Simulation summary

Formula & Space group & System & Theory & Remark & Result \\
\hline
polar orthorhombic zirconia & - & molybdenum interstitial & r2SCAN meta-GGA & this charge state isn't settled & shortest Mo–O bond length, q = 0 2.09 Å \\
rutile tin dioxide & P4_2/mnm, No. 136 & molybdenum dopant on a tin site & HSE06 hybrid DFT & - & shortest Mo–O bond length, q = +2 1.90 Å; Mo displacement from the ideal lattice site, charge state +2 0.00 Å; shortest Mo–O bond length, q = +1 1.95 Å; Mo displacement from the ideal lattice site, charge state +1 0.00 Å; shortest Mo–O bond length, q = 0 2.01 Å; Mo displacement from the ideal lattice site, charge state 0 0.00 Å \\
monoclinic hafnium oxide & - & molybdenum interstitial & DD-RSH-CAM & - & shortest Mo–O bond length, q = +6 1.81 Å; shortest Mo–O bond length, q = +5 1.86 Å; shortest Mo–O bond length, q = +4 1.96 Å; shortest Mo–O bond length, q = +3 2.03 Å; shortest Mo–O bond length, q = +2 2.04 Å; shortest Mo–O bond length, q = +1 2.09 Å \\
rutile titanium dioxide & - & molybdenum interstitial & HSE06 hybrid DFT & the guest may have taken a host atom's site; this charge state isn't settled & shortest Mo–O bond length, q = +5 1.79 Å \\
alpha-gallium oxide & - & molybdenum interstitial & r2SCAN meta-GGA & - & shortest Mo–O bond length, q = +2 2.11 Å \\
magnesium aluminate spinel & Fd-3m, No. 227 & molybdenum dopant on a magnesium site & DD-RSH-CAM & - & shortest Mo–O bond length, q = +1 1.99 Å; Mo displacement from the ideal lattice site, charge state +1 0.01 Å; shortest Mo–O bond length, q = 0 2.04 Å; Mo displacement from the ideal lattice site, charge state 0 0.19 Å; shortest Mo–O bond length, q = -1 2.09 Å; Mo displacement from the ideal lattice site, charge state -1 0.17 Å \\